Calculated properties

A substitutional Ge impurity at the Ni site (Ge_Ni) in δ-Al₃Ni₂ in #164 (substitution level 1/12) was studied in DFT (PBEsol), where its electronic DOS in a window of about ±0.4 eV centered on the Fermi energy equals 0.228 states/eV per atom.